Computed values

| crystal | space group | case | method | result |
|---|---|---|---|---|
| trigonal TlGaSSe | P3m1, #156 | uniaxial strain ∥ [1-100]: +1.5% | B1WC | computed smallest direct gap 0.919 eV |
| tetragonal LiIn2AsS2 | I-4m2, #119 | - | DFT-PBEsol | lowest optical phonon at the zone centre (negative if imaginary) 51.15 cm⁻¹ |